DFT results

K2AuBr5 (space group C2/m, no. 12) | SevenNet-l3i5+D3(BJ) (machine-learned potential) | formation enthalpy: -1.16 eV atom⁻¹
Ta4Pt5Zn (space group P4/mmm, no. 123) | GAM (remark: doubtful: it includes the strain energy of another functional's geometry) | formation enthalpy: -0.48 eV atom⁻¹
MoNi5 (space group P-62m) | mBEEF (remark: doubtful: it includes the strain energy of another functional's geometry) | formation enthalpy: 0.01 eV atom⁻¹
MgNb2Rh3 (space group P4/mmm) | DFT (r2SCAN) | formation enthalpy: -0.49 eV atom⁻¹
K3H2F (space group Immm, no. 71) | DFT (PBEsol) | formation enthalpy: -1.05 eV atom⁻¹
FrSnTe3 (space group P-1, no. 2) | optB86b-vdW (remark: doubtful: it includes the strain energy of another functional's geometry) | formation enthalpy: -0.44 eV atom⁻¹
RuNi (space group P3m1, no. 156) | r2SCAN+rVV10 | formation enthalpy: 0.16 eV atom⁻¹
MoWRu6Ge8 (space group R3, no. 146) | DFT (PBEsol) | formation enthalpy: -0.23 eV atom⁻¹
ZrPtZn (space group P-62m, no. 189) | r2SCAN+D3(BJ)-ATM | formation enthalpy: -0.90 eV atom⁻¹
Na2HgSnSe4 (space group I-4, no. 82) | DFT (r2SCAN) | formation enthalpy: -0.76 eV atom⁻¹
HfTiCr6C4N4 (space group P-1, no. 2) | hybrid DFT (HSE06) | formation enthalpy: 0.01 eV atom⁻¹
Ru4Al3Ge3 (space group Cmmm, no. 65) | SCAN (remark: doubtful: it includes the strain energy of another functional's geometry) | formation enthalpy: -0.50 eV atom⁻¹
TiNiCu2 (space group P21/m, no. 11) | r2SCAN+rVV10 | formation enthalpy: -0.14 eV atom⁻¹
TiNi2CuAl2 (space group Amm2, no. 38) | DFT (LDA) (remark: doubtful: it includes the strain energy of another functional's geometry) | formation enthalpy: -0.44 eV atom⁻¹
CsKPt2O4 (space group Amm2) | MACE-MPA-0 (machine-learned potential) (remark: doubtful: it relaxed to a cell whose proportions differ from the given one's by over 8%) | formation enthalpy: -1.06 eV atom⁻¹
TiNb2Ga4 (space group I4/mmm, no. 139) | DFT (PBEsol) | formation enthalpy: -0.36 eV atom⁻¹